* carbon-doped cubic BN (space group F-43m), 1.56% B-site substitution, 1.3×10²¹ cm⁻³, periodically repeated neutral impurity with 3m point symmetry, at the pure host's r2SCAN lattice constants, SOC not included: HSE06 on r2SCAN geometries (remark: not checked against measurements) theoretical host Eg without dopants 5.786 eV